At the r²SCAN with half a core hole level, an O atom (neighbours Zn at 2.01 Å (which has 4 O), In at 2.16 Å (6 O), In at 2.17 Å (7 O), In at 2.44 Å (6 O)) in amorphous indium gallium zinc oxide with an atomic ratio of In:Ga:Zn = 4:1:1 (defect-free, quenched sample 4, 1 eV broadening, energy scale calibrated to ZnO's measured peak) (remark: not checked against measurements; a learned potential made the glass) shows a peak cross-section of the O K-edge absorption (1st of 3 peaks) of 1.21 Mb, a peak cross-section of the O K-edge absorption (2nd of 3 peaks) of 0.89 Mb and a peak cross-section of the O K-edge absorption (3rd of 3 peaks) of 0.56 Mb.